First-principles data

ordered Cd0.5Zn0.5Se0.25Te0.75 [#42], C2 order by TASK => calculated bandgap 2.01 eV
Au2Pt9Mn [#123] by PBEsol => calculated bandgap 0.00 eV
KBiSTe [R3m], R3m order with 33% unlike pairs by PBEsol (remark: doubtful: a label or description may not fit the structure that was computed) => calculated bandgap 1.39 eV
cubic HgCsCl3 by r2SCAN => ν (Hill average) 0.332, polycrystalline longitudinal sound velocity 3.279 km/s, transverse acoustic velocity vT in polycrystalline form 1.645 km/s, ΘD (elastic) 176.2 K